Calculated properties

When Mg$_{Si}$-Ti$_{Si}$ in β-Si$_{3}$N$_{4}$ (space group No. 176) (charge -2, atom: Mg with 4 N at 1.94 to 1.95 Å, part of the defect) is calculated with r²SCAN, the Mg Bader charge q (ground state) is 1.61 e.